DFT results

With r2SCAN+U, we obtain for MgPdV$_2$O$_6$ in C2/m a crystallographic density D$_x$ of 4.22 g/cm3, an energy relative to competing phases of 83 meV atom⁻¹ and a DOS at E$_F$ of 0.12 per eV per atom. Calculations on a (100)-oriented surface of Sm$_2$MoMn$_3$Ge$_4$ in Pm with DFT (r2SCAN) yield a γ$_{surf}$ of 0.9 J m⁻². Calculations on Sb$_2$SiS$_6$ in Pnn2 with r2SCAN+rVV10 yield an average volume per atom of 27 Å^3/atom. Calculations on FeMoF$_7$ in Imma with r2SCAN+U yield a maximum local magnetic moment of 4.07 μB, a magnetic polarization J of 0.00 T and an energy advantage of parallel spin alignment over the best alternative arrangement of -57 meV per magnetic atom. With r2SCAN+rVV10, we obtain for RhVS$_3$ in Pnma an average volume per atom of 17 Å^3/atom. With DFT (r2SCAN), we obtain for the (10-11) surface of Nb3Mn3ZnSi2 in P-62c a γ$_{surf}$ of 2.3 J m⁻². Calculations on AgBiF$_4$ in I4$_1$/amd with G₀W₀@HSE06 yield a lowest direct QP gap from one-shot GW starting from HSE06 of 6.59 eV and a minimum direct gap minus fundamental gap (G0W0 on HSE06) of 0.12 eV. With hybrid DFT (HSE06), we obtain for Ca$_5$Bi$_6$NiO$_{12}$Cl$_6$ in Pm a calculated bandgap of 3.7 eV. With DFT (r2SCAN), we obtain for InWN$_3$ in P2$_1$ a calculated bandgap of 2.6 eV. Calculations on Al$_{17}$O$_{21}$N$_3$ in P1 with G₀W₀@r2SCAN yield a minimum direct band gap E$_g$ (G0W0 on r2SCAN) of 7.29 eV and an energy difference between the lowest direct and fundamental quasiparticle gaps (G₀W₀, r²SCAN starting point) of 0.02 eV. With DFT (r2SCAN), we obtain for PtAgC in P3 a formation energy per atom of 0.0 eV/atom. Calculations on a (101)-oriented surface of C$_{18}$H$_{16}$N$_4$S$_2$ in P2$_1$/c with r2SCAN+rVV10 yield a γ$_{surf}$ of 0.1 J m⁻². Calculations on NiSi2O5 in P1 with r2SCAN+U (remark: the magnetic order is undecided) yield a maximum local magnetic moment of 1.67 μB, a magnetic polarization J of 0.07 T and an energy advantage of parallel spin alignment over the best alternative arrangement of -74 meV per magnetic atom. Calculations on Y$_2$Zr$_2$O$_2$N$_2$I$_3$F in Pmmn with r2SCAN+rVV10 yield a crystallographic density D$_x$ of 5.33 g/cm3, an energy relative to competing phases of 25 meV atom⁻¹ and a cohesive energy E$_c$ of 6.08 eV/atom. With DFT (r2SCAN), we obtain for CuGaMoO5 in C2/m a crystallographic density D$_x$ of 4.63 g/cm3, an energy relative to competing phases of 89 meV atom⁻¹ and a cohesive energy E$_c$ of 5.03 eV/atom. With r2SCAN+U, we obtain for CuAuCrO$_5$ in P$\bar{1}$ an average volume per atom of 13 Å^3/atom. Calculations on V4CoGa3 in P-4m2 with DFT (r2SCAN) yield a crystallographic density D$_x$ of 7.24 g/cm3, an energy relative to competing phases of 78 meV atom⁻¹, a cohesive energy E$_c$ of 4.21 eV/atom and a DOS at E$_F$ of 0.73 per eV per atom. With DFT (r2SCAN), we obtain for Ga2NbO5 in P-1 a crystallographic density D$_x$ of 6.02 g/cm3, an energy relative to competing phases of 38 meV atom⁻¹, a cohesive energy E$_c$ of 5.62 eV/atom and a DOS at E$_F$ of 0.14 per eV per atom. Calculations on Mn$_3$MoN$_4$ in I$\bar{4}$2m with DFT (r2SCAN) yield a maximum local magnetic moment of 3.60 μB, a magnetic polarization J of 0.00 T and an energy advantage of parallel spin alignment over the best alternative arrangement of -388 meV per magnetic atom. Calculations on CdSn$_3$As$_2$ in P3m1 with r2SCAN+rVV10 yield a modulus of elasticity in shear of 18 GPa and a modulus of elasticity in tension of 48 GPa. With hybrid DFT (HSE06), we obtain for chalcopyrite CuBSe$_2$ a calculated min. direct gap of 2.39 eV. With PBEsol+DMFT at 600 K with a fixed double counting, paramagnetic, we obtain for Pd$_5$Se in C2/m a DMFT-calculated electronic gap of the paramagnet of 0.0 eV, a m*/m$_{band}$ (DMFT) of 1.11, an electronic specific heat coefficient γ per formula unit from dynamical mean-field theory of 12.3 mJ/(mol K²), a largest single-axis instantaneous local moment from dynamical mean-field theory of 0.71 μB and a largest dynamically screened local magnetic moment along a single axis in the paramagnetic phase (DMFT) of 0.06 μB. Calculations on CaFe$_2$S$_4$ in P$\bar{3}$m1 with r2SCAN+rVV10 yield a maximum local magnetic moment of 3.47 μB, a magnetic polarization J of 0.00 T and an energy advantage of parallel spin alignment over the best alternative arrangement of -321.2 meV per magnetic atom. With r2SCAN+rVV10, we obtain for Cu3Ge2Sb5 in P4/mmm a formation energy per atom of 0.3 eV/atom.